DFT results

1. Ag2PdF4, (010) film, ≈9-Å-thick layer with the outermost F substituted by H, indices in the ordered crystal's lattice basis: BLYP conduction band minimum below the vacuum level 4.75 eV
2. Cs2HgClBr3 in Immm, (100) surface, 13.6 Å film: BEEF-vdW conduction band minimum below the vacuum level 4.28 eV